SevenNet-l3i5 (machine-learned potential) run on Hf2W2AlC3 (P-3m1), -3% biaxial strain in the (0001) plane finished: E(ε) − E(0) = 18.28 meV per atom, direction-averaged in-plane stress σip (positive for tension) = -7.292 GPa
PET-OMAD-S (machine-learned potential) run on ScSbSeTe2, ultrathin sheet, -2.4% in-plane biaxial strain finished: E(ε) − E(0) = 7.178 meV per atom, average in-plane stress (tensile positive) = -1.742 N/m